Simulation summary

When the gas-phase protolysis B(CH3)3 + CH3C(O)OH → B(CH3)2(OC(CH3)(O)) + CH4 is calculated with ωB97X-D3(BJ), the entropy change from separated reactants to the transition state on the singlet potential energy surface at 298 K and 1 bar is -195.5 J/(mol K) and the ZPE contribution to ΔH‡ relative to the separated reactants on the singlet surface is 1.5 kJ mol⁻¹.
We ran ωB97X-D3(BJ) on the gas-phase protolysis WOF4 + (CH3)3CNH2 → WO((CH3)3CNH)F3 + HF and found that its entropy change from separated reactants to the transition state on the singlet potential energy surface at 298 K and 1 bar is -160.6 J/(mol K) and its ZPE contribution to ΔH‡ relative to the separated reactants on the singlet surface is -2.9 kJ mol⁻¹.
When the gas-phase protolysis MoCp2Cl2 + HCl → MoCpCl3 + CpH is calculated with ωB97X-D3(BJ) (remark: spin-contaminated), the entropy change from separated reactants to the transition state on the singlet potential energy surface at 298 K and 1 bar is -148.0 J/(mol K) and the ZPE contribution to ΔH‡ relative to the separated reactants on the singlet surface is -8.1 kJ mol⁻¹.
When the gas-phase proton-transfer reaction Ir(OH)₂F₄ + H₂O → Ir(OH)₃F₃ + HF is calculated with ωB97X-D3(BJ), the activation entropy at 298 K and 1 bar from separated reactants, quartet path is -132.3 J/(mol K) and the ZPE contribution to the activation enthalpy ΔH‡ from separated reactants, quartet path is 2.5 kJ mol⁻¹.
When the metathesis reaction MoO(CH₃)₃Cl + Al(CH₃)₃ → MoO(CH₃)₄ + Al(CH₃)₂Cl in the gas phase is calculated with ωB97X-D3(BJ), the entropy change from separated reactants to the transition state on the singlet potential energy surface at 298 K and 1 bar is -192.7 J/(mol K) and the ZPE contribution to ΔH‡ relative to the separated reactants on the singlet surface is 7.7 kJ mol⁻¹.
When the gas-phase oxidative addition Rh(hfac)(CO) + N2H4 → Rh(hfac)(NH2)2(CO) (hfac: hexafluoroacetylacetonate) is calculated with ωB97X-D3(BJ) (remark: spin-contaminated), the entropy change from separated reactants to the transition state on the singlet potential energy surface at 298 K and 1 bar is -171.6 J/(mol K) and the ZPE contribution to ΔH‡ relative to the separated reactants on the singlet surface is -4.8 kJ mol⁻¹.
When the gas-phase insertion TaH3Cp2 + GeH2 → TaH2(GeH3)Cp2 is calculated with ωB97X-D3(BJ), the entropy change from separated reactants to the transition state on the singlet potential energy surface at 298 K and 1 bar is -157.3 J/(mol K) and the ZPE contribution to ΔH‡ relative to the separated reactants on the singlet surface is 11.5 kJ mol⁻¹.
We ran ωB97X-D3(BJ) on the metathesis reaction SiHCl₂CH₂CH₃ + Zn(C₂H₅)₂ → SiCl₂(CH₂CH₃)₂ + ZnH(C₂H₅) in the gas phase and found that its entropy change from separated reactants to the transition state on the singlet potential energy surface at 298 K and 1 bar is -205.2 J/(mol K) and its ZPE contribution to ΔH‡ relative to the separated reactants on the singlet surface is 4.8 kJ mol⁻¹.
We ran ωB97X-D3(BJ) on the gas-phase abstraction Sc(Me-amd)Cp2 + H → Sc(CH3NC(CH3)NCH2)Cp2 + H2 (Me-amd: N,N'-dimethylacetamidinate) and found that its entropy change from separated reactants to the transition state on the doublet potential energy surface at 298 K and 1 bar is -109.8 J/(mol K) and its ZPE correction to the doublet barrier height measured from the isolated reactants is -4.1 kJ mol⁻¹.
When the gas-phase reaction Hf(CH3O)(MeCp)2(CH3) + B(OH)(OSiH3)2 → Hf(OB(OSiH3)2)(CH3O)(MeCp)2 + CH4 (second reactant: a molecular model of boron's hydroxyl; surface modeled: silica) is calculated with ωB97X-D3(BJ) (remark: another of the model's groups binds in the highest saddle, which may lie too low), the entropy change from separated reactants to the transition state on the singlet potential energy surface at 298 K and 1 bar is -247.8 J/(mol K) and the ZPE contribution to ΔH‡ relative to the separated reactants on the singlet surface is 0.4 kJ mol⁻¹.
We ran ωB97X-D3(BJ) on the gas-phase protolysis MoO2(CH3O)Br + CH3OH → MoO2(CH3O)2 + HBr and found that its entropy change from separated reactants to the transition state on the singlet potential energy surface at 298 K and 1 bar is -171.6 J/(mol K) and its ZPE contribution to ΔH‡ relative to the separated reactants on the singlet surface is -10.1 kJ mol⁻¹.
When the gas-phase reaction CoCp(CO)2 + SiH(OSiH3)3 → CoH(CO)2 + Si(OSiH3)3(cyclo[CHCHCHCHCH]) (second reactant: a molecular model of a hydride; surface modeled: silica) is calculated with ωB97X-D3(BJ), the standard entropy of activation at 298 K (p° = 1 bar) on the triplet surface with respect to infinitely separated reactants is -185.5 J/(mol K) and the ZPE correction to ΔH‡ (triplet surface, relative to separated reactants) is -5.9 kJ mol⁻¹.
When the gas-phase protolysis Si(CH3)4 + HBr → SiBr(CH3)3 + CH4 is calculated with ωB97X-D3(BJ), the entropy change from separated reactants to the transition state on the singlet potential energy surface at 298 K and 1 bar is -130.6 J/(mol K) and the ZPE contribution to ΔH‡ relative to the separated reactants on the singlet surface is 10.9 kJ mol⁻¹.
We ran ωB97X-D3(BJ) on the gas-phase ligand exchange GaF3 + SiCl4 → GaClF2 + SiCl3F and found that its entropy change from separated reactants to the transition state on the singlet potential energy surface at 298 K and 1 bar is -158.1 J/(mol K) and its ZPE contribution to ΔH‡ relative to the separated reactants on the singlet surface is 3.1 kJ mol⁻¹.
We ran ωB97X-D3(BJ) on the gas-phase protolysis RuClF4 + HCl → RuCl2F3 + HF and found that its activation entropy at 298 K and 1 bar from separated reactants, quartet path is -146.0 J/(mol K) and its ZPE contribution to the activation enthalpy ΔH‡ from separated reactants, quartet path is 1.2 kJ mol⁻¹.
When the gas-phase ligand exchange MoHCp(CO)3 + SiH3N(CH3)2 → Mo(N(CH3)2)Cp(CO)3 + SiH4 is calculated with ωB97X-D3(BJ), the entropy change from separated reactants to the transition state on the singlet potential energy surface at 298 K and 1 bar is -208.9 J/(mol K) and the ZPE contribution to ΔH‡ relative to the separated reactants on the singlet surface is 4.1 kJ mol⁻¹.